DFT results

Q: What does DD-r²SCAN give for a defect pair of B on the Mg site and a Mg vacancy defect in MgO in Fm-3m (in its lowest form at each charge) (remark: the supercell may bias an open shell's anisotropy; not checked against measurements)?
A: The slope of the formation energy with tensile biaxial strain in the (001) plane (charge 0, minimum over orientations) is -33 meV/%, the slope of the formation energy with tensile biaxial strain in the (001) plane (charge 0, maximum over orientations) is 3 meV/%, the slope of the formation energy with tensile strain under uniaxial stress along [110] (charge 0, minimum over orientations) is -43 meV/% and the slope of the formation energy with tensile strain under uniaxial stress along [110] (charge 0, maximum over orientations) is 40 meV/%.

Q: What does DD-r²SCAN give for B on Si's site next to a vacancy of O in HfSiO4 in I41/amd (in its lowest form at each charge) (remark: the supercell may bias an open shell's anisotropy; not checked against measurements)?
A: The slope of the formation energy with tensile biaxial strain in the (001) plane (charge +2, Fermi level at the valence band top) is 10 meV/%, the slope of the formation energy with tensile strain under uniaxial stress along [100] (charge +2, Fermi level at the valence band top, minimum over orientations) is -70 meV/% and the slope of the formation energy with tensile strain under uniaxial stress along [100] (charge +2, Fermi level at the valence band top, maximum over orientations) is 79 meV/%.

Q: What does DD-r²SCAN give for a defect pair of an O vacancy defect and an O vacancy defect in monoclinic HfO₂ in P2₁/c (in its lowest form at each charge) (remark: the pair may not be bound; the supercell may bias an open shell's anisotropy; not checked against measurements)?
A: The slope of the formation energy with tensile biaxial strain in the (001) plane (charge +3, Fermi level at the valence band top) is 59 meV/% and the slope of the formation energy with tensile strain under uniaxial stress along [100] (charge +3, Fermi level at the valence band top) is 104 meV/%.

Task: estimate the hybrid DFT (HSE06) result for interstitial O in bixbyite In₂O₃ in Ia-3 (in its lowest form at each charge) (remark: the supercell may bias an open shell's anisotropy; not checked against measurements).
Answer: slope of the formation energy with tensile biaxial strain in the (001) plane (charge +1, Fermi level at the valence band top, minimum over orientations) -127 meV/%, slope of the formation energy with tensile biaxial strain in the (001) plane (charge +1, Fermi level at the valence band top, maximum over orientations) -69 meV/%, slope of the formation energy with tensile strain under uniaxial stress along [110] (charge +1, Fermi level at the valence band top, minimum over orientations) -76 meV/% and slope of the formation energy with tensile strain under uniaxial stress along [110] (charge +1, Fermi level at the valence band top, maximum over orientations) -10 meV/%

Q: What does DD-r²SCAN give for a defect pair of Li on the Ga site and Li on the Ga site in beta-Ga₂O₃ (in its lowest form at each charge) (remark: the supercell may bias an open shell's anisotropy; not checked against measurements)?
A: The slope of the formation energy with tensile biaxial strain in the (001) plane (charge -1, Fermi level at the valence band top) is -240 meV/% and the slope of the formation energy with tensile strain under uniaxial stress along [100] (charge -1, Fermi level at the valence band top) is -165 meV/%.

Q: What does DD-r²SCAN give for a defect pair of W on the In site and a Zn vacancy defect in InGaZnO₄ in P2/m (with its cations ordered, in its lowest form at each charge) (remark: the supercell may bias an open shell's anisotropy; not checked against measurements)?
A: The slope of the formation energy with tensile biaxial strain in the (001) plane (charge +2, Fermi level at the valence band top) is 207 meV/% and the slope of the formation energy with tensile strain under uniaxial stress along [100] (charge +2, Fermi level at the valence band top) is 0 meV/%.

Task: estimate the hybrid DFT (HSE06) result for Ni on the La site in A-La₂O₃ (in its lowest form at each charge) (remark: the supercell may bias an open shell's anisotropy; not checked against measurements).
Answer: slope of the formation energy with tensile biaxial strain in the (001) plane (charge 0) 176 meV/%, slope of the formation energy with tensile strain under uniaxial stress along [100] (charge 0, minimum over orientations) 29 meV/% and slope of the formation energy with tensile strain under uniaxial stress along [100] (charge 0, maximum over orientations) 31 meV/%

Q: What does DFT (r2SCAN) give for Ag on Si's site in beta-Si3N4 in P63/m (in its lowest form at each charge) (remark: the supercell may bias an open shell's anisotropy; not checked against measurements)?
A: The slope of the formation energy with tensile biaxial strain in the (001) plane (charge -2, Fermi level at the valence band top) is -330 meV/%, the slope of the formation energy with tensile strain under uniaxial stress along [100] (charge -2, Fermi level at the valence band top, minimum over orientations) is -156 meV/% and the slope of the formation energy with tensile strain under uniaxial stress along [100] (charge -2, Fermi level at the valence band top, maximum over orientations) is -15 meV/%.

Task: estimate the hybrid DFT (HSE06) result for As on the O site in α-quartz SiO₂ in P3₂21 (in its lowest form at each charge) (remark: the supercell may bias an open shell's anisotropy; not checked against measurements).
Answer: slope of the formation energy with tensile biaxial strain in the (001) plane (charge 0) -118 meV/%, slope of the formation energy with tensile strain under uniaxial stress along [100] (charge 0, minimum over orientations) -98 meV/% and slope of the formation energy with tensile strain under uniaxial stress along [100] (charge 0, maximum over orientations) -34 meV/%

Task: estimate the DFT (r2SCAN) result for Hg on the Al site in alpha-Al₂O₃ in R-3c (in its lowest form at each charge) (remark: the supercell may bias an open shell's anisotropy; not checked against measurements).
Answer: slope of the formation energy with tensile biaxial strain in the (001) plane (charge +1, Fermi level at the valence band top) -249 meV/% and slope of the formation energy with tensile strain under uniaxial stress along [100] (charge +1, Fermi level at the valence band top) -88 meV/%

Q: What does DFT (r2SCAN) give for a vacancy of Si next to interstitial H in Si2N2O in Cmc21 (in its lowest form at each charge) (remark: the supercell may bias an open shell's anisotropy; not checked against measurements)?
A: The slope of the formation energy with tensile biaxial strain in the (001) plane (charge -2, Fermi level at the valence band top) is -98 meV/% and the slope of the formation energy with tensile strain under uniaxial stress along [100] (charge -2, Fermi level at the valence band top) is -76 meV/%.

Q: What does hybrid DFT (HSE06) give for Cr on Hf's site in HfZrO4 in Pc (an ordered alloy, in its lowest form at each charge) (remark: the supercell may bias an open shell's anisotropy; not checked against measurements)?
A: The slope of the formation energy with tensile biaxial strain in the (001) plane (charge -1, Fermi level at the valence band top) is 31 meV/% and the slope of the formation energy with tensile strain under uniaxial stress along [100] (charge -1, Fermi level at the valence band top) is 11 meV/%.